First-principles data

1. orthorhombic Ir6Cd3Al2Ga [Cmmm, orthorhombic]: rev-vdW-DF2 (remark: doubtful: it includes the strain energy of another functional's geometry) excess enthalpy over a mechanical mixture of P4/mmm Ir2CdAl and P4/mmm Ir2CdGa 1.661 meV per atom